DFT results

[transition-state theory on RPBE//r2SCAN+rVV10] OH-terminated α-cristobalite SiO2(101), 4.9 single SiOH/nm², reaction O-SiH(NMe2)2* + H → O-SiH(NMe2)(NMeCH2)* + H2 (hydrogen abstraction by a radical; following O-H* + SiH(NMe2)3 → O-SiH(NMe2)2* + HNMe2; the grafted Si is bonded to one O of the surface), cell cross-section 1.63 nm² parallel to the surface (remark: not checked against measurements): log10 of the reaction rate per free site in s⁻¹ from the gas at 1 Torr and 100 °C = 5.3, log10 of the reaction rate per free site in s⁻¹ from the gas at 1 Torr and 200 °C = 5.3, log10 of the reaction rate per free site in s⁻¹ from the gas at 1 Torr and 300 °C = 5.3, log10 of the reaction rate per free site in s⁻¹ from the gas at 1 Torr and 400 °C = 5.3
[transition-state theory on ωB97M-V//r2SCAN+rVV10] Si(100)-(2×1), with one F on each dimer atom, etch step (*Si)2GeF2 + HF(g) → (*Si)GeF3 + *SiH (HF breaking the Ge-Si back bond; once the site has reacted with 1 F2; Ge in place of the reacting Si atom), 1.18 nm² cell (remark: r2SCAN+rVV10 missed its lab check on barriers): log10 of the reaction rate per free site (s⁻¹) from the gas at 1 Torr and 25 °C = -24.5, log10 of the reaction rate per free site (s⁻¹) from the gas at 1 Torr and 250 °C = -12.8, log10 of the reaction rate per free site (s⁻¹) from the gas at 1 Torr and 600 °C = -6.4, log10 of the first-order rate constant in s⁻¹ for reaction of the adsorbed reactant at 25 °C = -20.7, log10 of the first-order rate constant in s⁻¹ for reaction of the adsorbed reactant at 250 °C = -6.6, log10 of the first-order rate constant in s⁻¹ for reaction of the adsorbed reactant at 600 °C = 1.0